Q: What does ωB97X-D3(BJ) give for gaseous WCl3⁺ (triplet, cation of: tungsten trichloride) (remark: a ground state's spin is unsure)?
A: The ZPVE is 0.101 eV.

Task: estimate the scalar-relativistic r2SCAN result for an isolated pair of neutral Ge and I atoms (lowest electronic state found, spin-unrestricted).
Answer: number of unpaired electrons (nα − nβ) at r = 0.3 Å 1, number of unpaired electrons (nα − nβ) at r = 0.35 Å 1, number of unpaired electrons (nα − nβ) at r = 0.4 Å 1, number of unpaired electrons (nα − nβ) at r = 0.45 Å 5, number of unpaired electrons (nα − nβ) at r = 0.5 Å 3 and number of unpaired electrons (nα − nβ) at r = 0.6 Å 3